Simulation summary

Within HSE06, the (100) surface of MgSnP (P4/nmm) (4.4 Å film) (remark: doubtful: it includes the strain energy of another functional's geometry) is found to have a specific surface energy of 0.51 J/m2.

The (010) surface of RuRh2Co2Al5 (Cm) (8.2 Å film) was studied in r²SCAN+rVV10 (remark: doubtful: it includes the strain energy of another functional's geometry), where its specific surface energy equals 2.69 J/m2.